{"compound": "α-quartz SiO2", "space_group": "P3221", "system": "Hf on Si's site next to Sn on Si's site, charge +1, spin 1/2, about C1 symmetry, nucleus: Hf with 6 O at 1.89 to 2.76 Å, part of the defect, 2.28 Å from the atom with the most spin", "method": "PBEsol on HSE06 geometries", "remark": "the isotropic part lacks core polarization", "isotropic component of the ¹⁷⁷Hf hyperfine tensor [MHz]": -22.2, "dipolar ¹⁷⁷Hf hyperfine coupling constant T (A∥ = a_iso + 2T) [MHz]": -0.22}
{"compound": "ordered Hf₀.₅Zr₀.₅O₂", "space_group": "Pc", "system": "nearest-neighbor C_{O}–C_{O} pair, polar orthorhombic phase, Hf and Zr in alternate (001) planes, charge +1, spin 1/2, on the O site with 2 Hf and 2 Zr at a mean 2.19 Å and the O site with 2 Hf and 2 Zr at a mean 2.19 Å, about C1 symmetry, nucleus: Hf with 7 O at 2.05 to 2.26 Å, 4.72 Å from the atom with the most spin", "method": "PBEsol on HSE06 geometries", "remark": "hardly checked against measurements for such a metal; this charge is never the stable one; the isotropic part lacks core polarization", "isotropic component of the ¹⁷⁷Hf hyperfine tensor [MHz]": 11.8, "dipolar ¹⁷⁷Hf hyperfine coupling constant T (A∥ = a_iso + 2T) [MHz]": 0.84}
{"compound": "m-hafnia", "system": "nearest-neighbor Mg_{Hf}–Si_{Hf} pair, charge -1, spin 1/2, about C1 symmetry, nucleus: Hf with 7 O at 2.03 to 2.33 Å, 3.51 Å from the atom with the most spin", "method": "r2SCAN on HSE06 geometries", "remark": "this charge is never the stable one; the isotropic part lacks core polarization", "isotropic component of the ¹⁷⁷Hf hyperfine tensor [MHz]": -11.1, "dipolar ¹⁷⁷Hf hyperfine coupling constant T (A∥ = a_iso + 2T) [MHz]": 0.65}
{"compound": "wurtzite AlN", "space_group": "P63mc", "system": "Hf on Al's site next to Hf on Al's site, charge +1, spin 1/2, about Cs symmetry, nucleus: Hf with 4 N at 2.03 to 2.08 Å, part of the defect and with the most spin, mean of 2 alike", "method": "DD-PBE0 on HSE06 geometries", "remark": "hardly checked against measurements for such a metal; the orbital term is left out, and may be large; the isotropic part lacks core polarization", "isotropic component of the ¹⁷⁷Hf hyperfine tensor [MHz]": 45.6, "dipolar ¹⁷⁷Hf hyperfine coupling constant T (A∥ = a_iso + 2T) [MHz]": 25.0}
{"compound": "hafnon (hafnium silicate)", "system": "nearest-neighbor F_{O}–V_{Hf} pair, charge 0, spin 1/2, about C1 symmetry, nucleus: Hf with 8 O at 2.11 to 2.27 Å, 4.59 Å from the atom with the most spin", "method": "DD-PBE0 on HSE06 geometries", "remark": "this charge is never the stable one; the isotropic part lacks core polarization", "isotropic component of the ¹⁷⁷Hf hyperfine tensor [MHz]": -1.34, "dipolar ¹⁷⁷Hf hyperfine coupling constant T (A∥ = a_iso + 2T) [MHz]": -0.05}
{"compound": "monoclinic zirconium dioxide", "system": "nearest-neighbor C_{O}–Hf_{Zr} pair, charge -1, spin 1/2, on the O site with 4 Zr at a mean 2.21 Å, about C1 symmetry, nucleus: Hf with 6 O at 2.08 to 2.25 Å and 1 C at 2.23 Å, part of the defect, 2.23 Å from the atom with the most spin", "method": "DD-PBE0 on HSE06 geometries", "remark": "this charge is never the stable one; the isotropic part lacks core polarization", "isotropic component of the ¹⁷⁷Hf hyperfine tensor [MHz]": -18.6, "dipolar ¹⁷⁷Hf hyperfine coupling constant T (A∥ = a_iso + 2T) [MHz]": -0.61}